{"compound": "rhombohedral Ge3Sn6C", "space_group": "R3m", "system": "external pressure of 6 GPa", "method": "r²SCAN", "remark": "without LO-TO splitting", "ω_max(Γ) [cm-1]": 568}
{"compound": "tetragonal intermetallic Sc6CuAuIn4", "space_group": "I4/mmm", "system": "+1.5% biaxial strain parallel to (001)", "method": "MACE-MPA-0 (machine-learned potential)", "average volume per atom [A^3/atom]": 21.5}
{"compound": "monoclinic Mg2Zn2Se3Te", "space_group": "Cm", "method": "r²SCAN", "remark": "doubtful", "orientationally averaged electronic relative permittivity ε_r,∞": 7.581, "direction-averaged n(0)": 2.753}
{"compound": "tetragonal tin silicide SnSi7", "space_group": "I-42m", "system": "external pressure of 2 GPa", "method": "HSE", "calculated band gap [eV]": 0.98}
{"compound": "orthorhombic intermetallic Ag2In", "space_group": "Immm", "method": "GGA-PBEsol", "ρ [g/cm³]": 9.938, "mean NN distance [angstrom]": 2.891, "lattice parameter a [angstrom]": 3.250, "lattice parameter b [angstrom]": 3.784, "cell parameter along the c axis [angstrom]": 8.984, "mean distance d_avg of the 12 nearest atoms from the Ag site [angstrom]": 2.977}
{"compound": "orthorhombic BaSrNi2Ru2Ge4", "space_group": "C222", "system": "using the BaCaNi2Ru2Ge4 cell parameters", "method": "HSE", "calculated band gap [eV]": 0.00}
{"compound": "tetragonal intermetallic AuInSn2", "space_group": "P4mm", "method": "HISS+SOC", "remark": "doubtful: it relaxed to a cell whose proportions differ from the given one's by over 8%", "mean density of states in a window of roughly ±0.2 eV centred on E_F [states/eV per atom]": 0.387, "average electron speed at the Fermi level [10⁵ m/s]": 10.17}
{"compound": "trigonal Hf2MoSiC4", "space_group": "P3m1", "method": "AM05", "formation energy from the elements [eV/atom]": 0.08}